Computed values

crystal, symmetry, system, method, exfoliation energy E_exf from HSE06 with the MBD-FI dispersion correction [meV/Å^2]
stannous sulfate, Pnma, "scheme: MBD-FI, parts: layers", HSE06+MBD-FI (on r2SCAN+rVV10's structures), 35.9
beta-vanadium pentoxide, P21/m, "scheme: MBD-FI, parts: layers", HSE06+MBD-FI (on r2SCAN+rVV10's structures), 18.9